{"formula": "LaRhBi2", "sg": "#129", "xc": "r2SCAN+rVV10", "remark": "the magnetic order is undecided", "net moment [μB/atom]": 0.11}
{"formula": "Y4C2Cl", "sg": "#166", "xc": "rev-vdW-DF2", "net moment [μB/atom]": 0.00}
{"formula": "Ag2HgSiSe3S", "sg": "Pmn21", "xc": "r2SCAN+rVV10", "net moment [μB/atom]": 0.00}
{"formula": "CaLa2Te4", "sg": "P2/m", "xc": "r2SCAN+rVV10", "net moment [μB/atom]": 0.00}
{"formula": "Pb2GeO4", "sg": "#135", "xc": "r2SCAN+rVV10", "net moment [μB/atom]": 0.00}
{"formula": "Heusler ScPt2Al", "xc": "r²SCAN", "net moment [μB/atom]": 0.00}
{"formula": "Rb16MnFe15F48", "sg": "Fmmm", "xc": "r2SCAN+U", "net moment [μB/atom]": 0.01}
{"formula": "Sc2CoAl4Ge2", "sg": "I4/mmm", "xc": "r²SCAN", "net moment [μB/atom]": 0.00}